RhIr3Cr12 in No. 202 by PBEsol => formation energy from the elements -0.04 eV per atom
Cu2RuSc8 in No. 2 by optB86b-vdW => density of states within about 0.4 eV of the Fermi energy 0.873 states/eV per atom
CoMn3 in No. 194 by LDA => density of states within about 0.2 eV of the Fermi energy 1.130 states/eV per atom
Pd7ScSr2P3 in No. 119, neutral V_P center (5-fold site), 26-atom cell by vdW-DF3-opt2 => density of states within about 0.4 eV of the Fermi energy 0.428 states/eV per atom
PbTi2Ba3O9 in No. 164, neutral Pb_i center, 30-atom cell, from the pure elements by r2SCAN+rVV10 => formation energy E_f 6.55 eV
(100) Tl2BeSiTe4 surface in No. 121, 4.2 Å film by MS0 => valence band maximum below the vacuum level 5.34 eV
Ruddlesden-Popper Sr2TiO4 in I4/mmm, Ru substituting for Ti, 1 in 5 by r2SCAN => energy of substitution 6.76 eV
Cr2Ti in No. 227, Mo_Cr center, 1 in 16 by LDA => density of states within about 0.4 eV of the Fermi energy 0.718 states/eV per atom
V4MgO10 in No. 2, neutral Vac_V center (4-fold site), 30-atom cell by HSE06 => average outward displacement of the defect's nearest neighbors 0.501 Å, maximum change in position of a host atom 0.940 Å
(010) Pb2Cs2STe2 surface in No. 12, 10.5 Å film by r2SCAN => E_vac − E_CBM 2.17 eV
Pt2ScY in No. 225 by PET-OMat-S (machine-learned potential) => Hill-averaged shear modulus GH 16.81 GPa, aggregate Young's modulus Y (VRH) 48.17 GPa, c11 177.1 GPa, c12 90.77 GPa, c44 7.83 GPa, isotropic Poisson ratio (VRH) 0.433
(10-10) Ga3PdPt2Mg3 surface in No. 189, 18.1 Å film by r2SCAN (remark: doubtful) => density of states within about 0.2 eV of the Fermi energy 0.330 states/eV per atom
AuYBaTe3 in No. 63 by PBEsol => effective mass of electrons 0.59 m_0
GaIrZr4 in No. 124, neutral Ir_Ga center, 24-atom cell, from the pure elements by optB86b-vdW (remark: doubtful: it includes the strain energy of another functional's geometry) => formation energy E_f -0.54 eV
Y3CoNi2 in P4/mmm, neutral Co-on-Y antisite (next to 8 Ni), 24-atom cell by PBEsol+DMFT => max. long-lived d moment (PM state) 0.912 μB, maximum short-time (τ = 0) d-shell moment 1.637 μB
Pd14CrTe in No. 123, neutral V_Pd center (site 3 of 5), 32-atom cell, from the pure elements by r2SCAN+rVV10 => formation energy E_f 1.66 eV
ordered GaSe0.5S0.5, two-dimensional structure by HSE06 => valence band maximum below the vacuum level 6.51 eV
PtCa6O8 in No. 225, neutral O_i center, 30-atom cell by HSE03 => calculated largest gap near EF 3.099 eV, calculated E_gap (HOMO-LUMO) 3.099 eV
Zr3GeO8 in I-42m, Li substituting for Ge, 1 in 4 by r2SCAN+rVV10 => net spin magnetisation per cell 3 μB, maximum local spin moment 0.469 μB
AgSbO2 in No. 11 by PBEsol => orientationally averaged electronic relative permittivity εr,∞ 5.930, polarization-averaged long-wavelength refractive index 2.435
SnNi2Nb, thin (110)-oriented layer, about 11 Å thick by r2SCAN => E_vac − EF 4.61 eV
(11-20) Al5Ag2Ni surface in No. 160, 7.1 Å film by PBEsol (remark: doubtful: the cells may differ in a second way, such as a distortion that only some of them made, so their differences needn't come from the stated change) => density of states within about 0.2 eV of the Fermi energy 0.566 states/eV per atom
ordered Mg0.5Zn0.5Rh in No. 123, neutral Mg_Zn center, 32-atom cell by r2SCAN => average outward displacement of the defect's nearest neighbors 0.039 Å, maximum change in position of a host atom 0.040 Å
KUF6 in R-3, (11-20) surface, 7.7 Å film by LDA+U => magnetic moment 0.12 Bohr magnetons per atom
AlCsH2 in No. 63, neutral V_H center, 64-atom cell by SCAN+rVV10 => net spin magnetisation per cell 1 μB, maximum local spin moment 0.110 μB
elpasolite UNaCs2Cl6, Se_Cl center, 16.7% Se by PBEsol => a-axis length 10.83 Å, average distance from the impurity site to the 2 nearest atoms 2.722 Å, ΔV/V (per-atom volumes) -0.414 %
Al5PtTi in No. 123, neutral V_Al center (11-fold site), 28-atom cell by r2SCAN => density of states within about 0.4 eV of the Fermi energy 0.415 states/eV per atom
Hf2Sn2S3Se5 in P3m1, As substituting for Se (site 3 of 5), 1 in 15 by vdW-DF3-opt1 (remark: doubtful: it includes the strain energy of another functional's geometry) => energy of substitution 2.02 eV
(101) Ru3VGe2 surface in No. 123, 5.7 Å film by r2SCAN => average nearest-neighbor distance 2.486 Å, film thickness measured between the outermost atomic centers 4.649 Å, closest atom–atom distance 2.389 Å
ruthenium, substitutional vanadium dopant, 1 in 36 by HSE06 => density of states within about 0.4 eV of the Fermi energy 0.629 states/eV per atom
(110) V2Ti3N4 surface in No. 12, 11.1 Å film by PBEsol => density of states within about 0.2 eV of the Fermi energy 0.521 states/eV per atom
GaIrS in No. 31, neutral V_S center, 24-atom cell by rev-vdW-DF2 => calculated largest gap near EF 0.226 eV, calculated E_gap (HOMO-LUMO) 0.226 eV